WMnCoIr (space group Pmmm) was studied in DFT (r2SCAN), where its ħω_p equals 5.12 eV, its rms Fermi velocity ⟨v_F²⟩^(1/2) equals 5.41 ×10⁵ m/s, its interconnect figure of merit ρλ equals 10.7 ×10⁻¹⁶ Ω m², its ħω_p,min equals 4.82 eV, its plasma frequency along the direction where it is highest equals 5.62 eV and its ρλ along the most favorable axis equals 8.59 ×10⁻¹⁶ Ω m². Within DFT (r2SCAN), Ca4Mg3In (space group R-3m) is found to have an interband part of Im ε(ω) at a photon energy of 3 eV of 5.9 and an interband part of Im ε(ω) at a photon energy of 5 eV of 2.1.